transition-state theory on rev-vdW-DF2 run on a single Ti adatom on graphene under 1.5% of biaxial tension (remark: the same calculation in r2SCAN+rVV10 missed its lab check on barriers; a closer site of lower spin may have been missed; the prefactor is assumed, and may be tenfold off) finished: hopping rate per path in the easiest direction at 25 °C = 4300 s⁻¹, hopping rate per path in the easiest direction at 100 °C = 370000 s⁻¹, hopping rate per path in the easiest direction at 250 °C = 6.5e+07 s⁻¹, hopping rate per path in the easiest direction at 400 °C = 1.2e+09 s⁻¹
transition-state theory on rev-vdW-DF2 with r2SCAN+rVV10's prefactor run on individual Zr atom on an uncovered AlN(10-10) substrate (remark: the same calculation in r2SCAN+rVV10 missed its lab check on barriers) finished: hopping rate per path in the easiest direction at 25 °C = 5.4e-05 s⁻¹, hopping rate per path in the easiest direction at 100 °C = 0.15 s⁻¹, hopping rate per path in the easiest direction at 250 °C = 1300 s⁻¹, hopping rate per path in the easiest direction at 400 °C = 200000 s⁻¹
transition-state theory on r2SCAN+rVV10 with RPBE's prefactor run on single Si adatom on the Ni(111) surface (remark: this method missed its lab check on barriers; only a scale, as the barrier is under 3 kT) finished: hopping rate per path in the easiest direction at 250 °C = 2.4e+11 s⁻¹, hopping rate per path in the easiest direction at 400 °C = 4.4e+11 s⁻¹
transition-state theory on r2SCAN+rVV10 run on single manganese adatom on iridium (111) subjected to 3% in-plane biaxial compression (remark: not checked against measurements; only a scale, as the barrier is under 3 kT) finished: hopping rate per path in the easiest direction at 400 °C = 1.8e+11 s⁻¹
transition-state theory on RPBE with PBEsol's prefactor run on single Sn adatom on the Rh(111) surface (remark: the same calculation in r2SCAN+rVV10 missed its lab check on barriers; only a scale, as the barrier is under 3 kT) finished: hopping rate per path in the easiest direction at 250 °C = 1.3e+11 s⁻¹, hopping rate per path in the easiest direction at 400 °C = 2.3e+11 s⁻¹
transition-state theory on r2SCAN+rVV10 run on single Ni adatom on the Au(100) surface (remark: this method missed its lab check on barriers) finished: hopping rate per path in the easiest direction at 25 °C = 0.00025 s⁻¹, hopping rate per path in the easiest direction at 100 °C = 0.46 s⁻¹, hopping rate per path in the easiest direction at 250 °C = 2400 s⁻¹, hopping rate per path in the easiest direction at 400 °C = 280000 s⁻¹
transition-state theory on rev-vdW-DF2 with r2SCAN+rVV10's prefactor run on a single Cr adatom on Si(100)-(2×1), with one Cl on each dimer atom (remark: the same calculation in r2SCAN+rVV10 missed its lab check on barriers; the adatom is metastable, as it's lower once it enters or rearranges the surface) finished: hopping rate per path in the easiest direction at 25 °C = 2.5e+09 s⁻¹, hopping rate per path in the easiest direction at 100 °C = 8e+09 s⁻¹, hopping rate per path in the easiest direction at 250 °C = 3.1e+10 s⁻¹
transition-state theory on r2SCAN+rVV10 run on single Ge adatom on the W(100) surface (remark: this method missed its lab check on barriers; the slab's magnetism may be an artefact) finished: hopping rate per path in the easiest direction at 25 °C = 1.3e-17 s⁻¹, hopping rate per path in the easiest direction at 100 °C = 1.1e-11 s⁻¹, hopping rate per path in the easiest direction at 250 °C = 7.2e-05 s⁻¹, hopping rate per path in the easiest direction at 400 °C = 0.42 s⁻¹
transition-state theory on r2SCAN+rVV10 run on single germanium atom supported on bare α-Al2O3(0001) (remark: this method missed its lab check on barriers) finished: hopping rate per path in the easiest direction at 25 °C = 150000 s⁻¹, hopping rate per path in the easiest direction at 100 °C = 4.1e+06 s⁻¹, hopping rate per path in the easiest direction at 250 °C = 1.8e+08 s⁻¹, hopping rate per path in the easiest direction at 400 °C = 1.4e+09 s⁻¹
transition-state theory on r2SCAN+rVV10 run on a single W adatom on Cu(111) with Ga in a quarter of its top layer (remark: not checked against measurements; functionals disagree on its spin; the added element's arrangement is assumed; only a scale, as the barrier is under 3 kT) finished: hopping rate per path in the easiest direction at 250 °C = 7.7e+10 s⁻¹, hopping rate per path in the easiest direction at 400 °C = 1.4e+11 s⁻¹
transition-state theory on PBEsol run on single W adatom on Ru(1 ML, pseudomorphic)/Mo(110) (remark: not checked against measurements; probably depends on the cell's size; the added element's arrangement is assumed; the prefactor is assumed, and may be tenfold off) finished: hopping rate per path in the easiest direction at 25 °C = 6.4 s⁻¹, hopping rate per path in the easiest direction at 100 °C = 2100 s⁻¹, hopping rate per path in the easiest direction at 250 °C = 1.6e+06 s⁻¹, hopping rate per path in the easiest direction at 400 °C = 6.9e+07 s⁻¹
transition-state theory on r2SCAN+rVV10 run on single Pd adatom on fully H-passivated 4H-SiC(0001), one H on every outermost Si atom (remark: this method missed its lab check on barriers) finished: hopping rate per path in the easiest direction at 25 °C = 1.2e+09 s⁻¹, hopping rate per path in the easiest direction at 100 °C = 5.7e+09 s⁻¹, hopping rate per path in the easiest direction at 250 °C = 3.2e+10 s⁻¹, hopping rate per path in the easiest direction at 400 °C = 8.5e+10 s⁻¹
transition-state theory on RPBE with r2SCAN+rVV10's prefactor run on single S adatom on the Os(0001) surface (remark: the same calculation in r2SCAN+rVV10 missed its lab check on barriers) finished: hopping rate per path in the easiest direction at 25 °C = 1500 s⁻¹, hopping rate per path in the easiest direction at 100 °C = 130000 s⁻¹, hopping rate per path in the easiest direction at 250 °C = 2.1e+07 s⁻¹, hopping rate per path in the easiest direction at 400 °C = 3.6e+08 s⁻¹
transition-state theory on PBEsol run on single Ru adatom on Mn-substituted Ta(110) (Mn in 1/4 of the top layer) (remark: not checked against measurements; the clean slab's structure differs between functionals; the added element's arrangement is assumed) finished: hopping rate per path in the easiest direction at 25 °C = 1.7e-08 s⁻¹, hopping rate per path in the easiest direction at 100 °C = 0.00020 s⁻¹, hopping rate per path in the easiest direction at 250 °C = 8.6 s⁻¹, hopping rate per path in the easiest direction at 400 °C = 3200 s⁻¹